Computed values

Q: What does r2SCAN molecular dynamics give for the arsenic recoil atom in AlAs (aluminium arsenide) in F-43m, no. 216 (bonded to 4 Al, 144-atom cell at 0 K, kicked about 3° off [110], 33° from pointing at a bonded neighbour, on a line that passes 0.2 Å from the As atom 4.0 Å ahead, one trajectory after a recoil of 32.6 eV)?
A: The final number of aluminum vacancies (V_Al) is 1, the final number of arsenic vacancies (V_As) is 0.00, the number of displaced atoms remaining (interstitial, off-site or antisite) is 1, the number of replacement atoms (excluding antisites) is 1 and the distance between the initial and final positions of the primary knock-on atom (PKA) is 0.2 Å.